r2SCAN predicts that Mn on Zr's site in monoclinic ZrO2 in P21/c (net spin 4 μB at charge -1 and 5 μB at charge -2) (remark: such values missed their lab check) has an E(q = -1, R_eq of q = -2) − E(q = -1, R_eq of q = -1) of 1.23 eV, a Huang–Rhys factor in charge state -1, starting from the geometry of charge state -2 of 27, an effective phonon frequency ħΩ for charge state -1 in the -1/-2 configuration coordinate diagram of 40 meV, an E(q = -2, R_eq of q = -1) − E(q = -2, R_eq of q = -2) of 1.36 eV, a Huang–Rhys factor in charge state -2, starting from the geometry of charge state -1 of 35 and an effective phonon frequency ħΩ for charge state -2 in the -1/-2 configuration coordinate diagram of 34 meV.
LAK on r²SCAN geometries predicts that an H atom (of a hydroxyl; nearest O at 0.986 and 1.77 Å; its O has Ga at 1.86 Å (which has 4 O), Zn at 2.02 Å (4 O)) at interstitial H (charge +1; as a hydroxyl; nearest metals Ga at 2.3 Å, Ga at 2.3 Å, Zn at 2.4 Å, Ga at 2.7 Å and Zn at 3.0 Å) in amorphous gallium-zinc oxide (1:1 Ga:Zn) (remark: such values missed their lab check, which had only other elements; a learned potential made the glass; includes a lasting rearrangement of the glass) has an electric quadrupole coupling constant C_Q of the ²H nucleus of 0.222 MHz and a quadrupolar asymmetry parameter η_Q of 0.12.
LDA gives a CuInP₂S₆-type monolayer of AgLaP₂S₆ (relaxed from a polar start, dipole pointing down) (remark: not checked against measurements) a VBM energy with the top-side vacuum level set to zero of -6.502 eV and a conduction-band minimum (CBM) measured from the upper-surface vacuum level of -4.196 eV.
r²SCAN on PBEsol geometries predicts that Nb randomly substituted for Al in cubic aluminum in Fm3̄m (2.9 per 100 lattice sites) has an approximate relative contribution of aluminum to the PDOS at E_F of 75 % and an approximate relative contribution of niobium to the PDOS at E_F of 25 %.